Calculated properties

According to SevenNet-0 (machine-learned potential), monoclinic ordered Hf0.4Ti0.6N (C2/m, #12) (-1.6% biaxial strain parallel to (001)) has an energy relative to the unstrained structure of 7.478 meV atom⁻¹ and a mean in-plane normal stress in the tension-positive convention of -7.184 GPa.
At the AM05 level, orthorhombic ordered NbAs0.5P0.5 (Imm2, #44) (+2% biaxial strain parallel to (001)) shows an energy relative to the unstrained structure of 14.05 meV atom⁻¹ and a mean in-plane normal stress in the tension-positive convention of 6.902 GPa.
At the PET-MAD-S 1.6+D3(BJ) (machine-learned potential) level, trigonal ordered AlTe0.25Se0.5S0.25 (P3m1, #156) (+1.5% [1-100]/[11-20] shear strain) shows an energy relative to the unstrained structure of 0.509 meV atom⁻¹ and a shear component of the stress tensor of 0.468 GPa.
According to rigid-ion Morse (force field), rhombohedral ordered Mg0.5Zn0.5O (R3m, #160) (+0.8% biaxial strain parallel to (0001)) has an energy relative to the unstrained structure of 1.099 meV atom⁻¹ and a mean in-plane normal stress in the tension-positive convention of 1.837 GPa.